DFT results

| Crystal | Symmetry | Case | Functional | Result |
|---|---|---|---|---|
| tetragonal Y₂Ir₄Ge₃Si | P4̄m2 | neutral Ir monovacancy (V_Ir) (site 1 of 3), 30 atoms/cell | PBEsol | N(E) within ~0.4 eV of EF 0.507 states/eV per atom |
| palmierite-type Ba₃Nb₂O₈ | - | Ge replacing O (Ge_O) (2-fold site), on 1 of 32 sublattice sites | PBEsol | total magnetic moment per cell 2 Bohr magnetons; maximum local spin moment 0.582 Bohr magnetons |